{"compound": "amorphous SiO2 with 4.1 OH per nm²", "system": "band of the Si-O stretch of OH bonded to Si (mixed with the symmetric Si-O stretch of OH bonded to Si; motion of the slab's own bonds; the 3rd highest in wavenumber of 3 such; one mode per cell) at the reacting site after the step O-H* + SiMe3Cl → O-SiMe3* + HCl, 1.5 nm² cell", "method": "rev-vdW-DF2", "remark": "such values missed their lab check in r2SCAN+rVV10; one small patch, and a learned potential made the glass; the product may have lower forms", "ν̃_harm [cm⁻¹]": 922}
{"compound": "hydroxylated monoclinic HfO₂(1̄11) surface (2.3 terminal OH/nm², 2.3 bridging OH/nm²)", "system": "surface Hf atom (bonded to 7 O and H; 2.0 Å below the adsorbate-free surface's top heavy atom) beside intact adsorbed SiH3(NMe2), surface coverage 0.76 nm⁻²", "method": "r²SCAN on r²SCAN+rVV10 geometries", "net Bader charge of the hafnium atom in the ground state [e]": 2.61, "Bader charge on Hf in the core-hole state, including the charge of the hole [e]": 2.73}
{"compound": "Ga₂O₃ with an amorphous structure", "system": "Ga atom (bonded to 5 O; 3.24 Å from the defect) at interstitial H (charge -1; as H on metal; nearest metals Ga at 1.5 Å, Ga at 2.5 Å, Ga at 2.8 Å, Ga at 3.0 Å and Ga at 3.2 Å)", "method": "HSE06 on r²SCAN geometries", "remark": "such values missed their lab check; a learned potential made the glass; usually not the lowest form at this charge; includes a lasting rearrangement of the glass", "C_Q (e²qQ/h) of ⁷¹Ga [MHz]": -19.5}
{"compound": "anatase TiO₂(001) ALD starting surface with 4.7 terminal hydroxyls (OH) per nm²", "system": "reaction O-Ti(NEtMe)3* + H2O → O-Ti(NEtMe)2(OH)* + HNEtMe (co-reactant's ligand exchange; following O-H* + Ti(NEtMe)4 → O-Ti(NEtMe)3* + HNEtMe; the grafted Ti is bonded to one O of the surface), 1.28 nm² slab cell", "method": "r²SCAN+rVV10", "remark": "the saddle covers only a later part of the step; the starting surface has a lower form", "zero-point correction to the activation barrier, from the start of the path [eV]": -0.08, "zero-point vibrational energy (ZPVE) correction to the TS energy, relative to the separated reactants [eV]": 0.10}
{"compound": "Si(111)-H surface with 5.2 nm⁻² of additional adsorbed H on top of one H per top Si atom", "system": "reaction 1/2 H2(g) → H(surface), lateral cell area of 1.15 nm²", "method": "RPBE//r²SCAN+rVV10", "remark": "r2SCAN+rVV10 missed its lab check on metals; a rebuilt layer, which a real surface needn't reach", "interval-averaged reaction energy (coverage from 3.5/nm² to the current coverage) [eV]": 0.01}
{"compound": "(111) crystal plane of beta-phase PbF₂, as a surface", "system": "reaction Pb(Me2amd)2* → Pb vacancy + Pb(Me2amd)2(g) (Me2amd = N,N'-dimethylacetamidinate) at a top Pb atom (originally bonded to 7 F), lateral cell area of 1.35 nm²", "method": "r²SCAN+rVV10", "remark": "not checked against measurements; may include a rearrangement of the surface; the vacancy's form may be peculiar to r2SCAN+rVV10", "E_des(etch product) [eV]": 1.86}
{"compound": "a-In–Ga–Zn–O with cation ratio In:Ga:Zn = 2:1:1", "system": "O atom (neighbours Ga at 1.84 Å (which has 4 O), Ga at 1.90 Å (4 O), In at 2.14 Å (5 O); 2.1 Å from the defect) at an O vacancy (charge +2; the missing O was bonded to 1 In, 2 Ga and 1 Zn; nearest metals In at 1.9 Å, Ga at 2.2 Å, Zn at 2.2 Å, Ga at 2.3 Å and Zn at 2.9 Å)", "method": "r2SCAN", "remark": "such values missed their lab check; a learned potential made the glass", "¹⁷O quadrupole coupling C_Q (eQV_zz/h) [MHz]": 3.78, "η (EFG)": 0.49}
{"compound": "solid Os(C8H10O)(acac)2 (C8H10O has SMILES C1=CC2CC=CC(C1)O2)", "system": "molecular crystal, space group P1̄, Z = 2 in the primitive cell, hypothetical structure based on the Ru analogue", "method": "rev-vdW-DF2", "mass per unit volume [g/cm^3]": 2.047, "frequency of the lowest optical mode at the Γ point [cm⁻¹]": 21}
{"compound": "bare (001) surface of C54-TiSi₂", "system": "Si atom (bonded to 2 H and 2 N, and to Si and 2 Ti of the surface) of intact adsorbed SiH2(NHtBu)2, surface coverage 0.64 nm⁻²", "method": "RPBE ΔSCF on r²SCAN+rVV10 geometries", "remark": "its lab check passed, but had no case like this; the thin slab distorts; the surface is metastable, as it has a lower form; at best metastable, as a reacted form is lower", "BE(Si 2p3/2) relative to the Fermi edge with single-line experimental calibration [eV]": 101.25, "ΔBE(Si 2p3/2) vs. the substrate peak [eV]": 2.17}
{"compound": "Si at the Σ3 (112)[1-10] symmetric tilt grain boundary (coherent twin) in bcc W", "system": "substituting for W, 1.36 solute atoms per nm²", "method": "PBEsol + Landauer transport", "remark": "the same calculation in r2SCAN missed its lab check on pure metals' clean boundaries; the functionals differ widely on the added resistance; may not be converged", "Δγ_GB (specific resistance change from the clean GB) [fΩ m²]": 0.149, "resistance-area product [fΩ m²]": 1.11, "R̄ [%]": 50.6, "area-normalised Landauer conductance, G/A [×10¹⁵ S/m²]": 0.4550}
{"compound": "β-Si₃N₄(101̄0) (4.5 NH₂/nm², 4.5 NH/nm²)", "system": "Br atom (no bond to the surface; accepting 3 H bonds from N) of reacted HBr (split into Br (with no bond to the surface) and H (on N)), surface coverage 0.76 nm⁻²", "method": "r²SCAN ΔSCF on r²SCAN+rVV10 geometries", "remark": "not checked against measurements; other products may be lower", "chemical shift ΔE_b of the bromine 3d5/2 binding energy relative to bromine bonded to hydrogen in HBr vapour [eV]": -5.44, "Br 3d5/2 BE shift, initial-state part (reference: Br bonded to H in gas-phase HBr) [eV]": -3.30, "final-state component ΔE_final of the Br 3d5/2 shift from Br bonded to H in HBr gas [eV]": -2.14}
{"compound": "the gas-phase protolysis MoBr4 + (CH3)2NNH2 → Mo(CH3N(CH3)NH)Br3 + HBr", "method": "ωB97M-V//ωB97X-D3(BJ)", "remark": "this method missed its lab check on activation energies", "Δ‡H at 298 K (triplet PES, referenced to separated reactants) [kJ/mol]": -22.3}